vdW-DF-cx predicts that brannerite-type ZnV2O6 [C2/m] (uniaxially strained by -2% along [001]) (remark: doubtful) has a mean electron effective mass of 1.56 m_e. PBEsol gives rhombohedral KAg2SbCl6 [R3] a mean electron effective mass of 0.91 m_e. LDA gives Sn2PtS6 [P-3m1] a mean electron effective mass of 0.44 m_e. r2SCAN+D3(BJ) gives triclinic C51H33Cl3O4S4 [P1] (P = 2 GPa) (remark: doubtful: the cell isn't fully relaxed) a mean electron effective mass of 4.87 m_e. HISS gives SbCl5 [P21/c] (at 4 GPa) (remark: doubtful) a mean electron effective mass of 2.03 m_e. PBEsol predicts that monoclinic Ag2CaI4 [C2/m] has a mean electron effective mass of 0.27 m_e. r²SCAN predicts that monoclinic K2ZrTiO6 [Cm] (under uniaxial strain of +1.6% in the [100] direction, other dimensions fixed) has a mean electron effective mass of 1.70 m_e. r²SCAN predicts that orthorhombic Mg2Cd2S3Se [Pmm2] has a mean electron effective mass of 0.21 m_e. r²SCAN predicts that monoclinic SnGe5SeTe5 [Cm] (uniaxially strained by +3% along [001]) (remark: doubtful: the cells may differ in a second way, such as a distortion that only some of them made, so their differences needn't come from the stated change) has a mean electron effective mass of 0.20 m_e. PBEsol predicts that PbAu2SiSe4 [I222] (remark: doubtful: it relaxed to a cell whose proportions differ from the given one's by over 8%) has a mean electron effective mass of 0.29 m_e. HSE06 predicts that GaBN2 [P3m1] (+1% biaxial strain in the (0001) plane) has a mean electron effective mass of 0.37 m_e. rVV10 gives trigonal ScSiTe3 [P-31m] a mean electron effective mass of 0.52 m_e.